First-principles data

Calculations on SrMnSi (P4/nmm) with r2SCAN+rVV10 yield a mean atomic volume of 24.3 Å³/atom.

Calculations on a (110)-oriented surface of Ti2CrCo (Fm-3m) (8.4 Å slab) with r2SCAN meta-GGA (remark: doubtful) yield a surface formation energy of 1.99 J/m^2.

Calculations on Ta4NbSe4 (I4/m) with PBEsol+DMFT yield a maximum PM-phase persistent d-shell moment of 0.063 Bohr magnetons, a maximum instantaneous local moment of a d shell of 1.601 Bohr magnetons and a quasiparticle mass renormalisation of 1.008.

Calculations on N_i⁰ in Ta2Nb4CN5 (P-6m2) (cell size N_atoms = 48) with r2SCAN meta-GGA yield a maximum atomic displacement in the host lattice of 0.436 Å.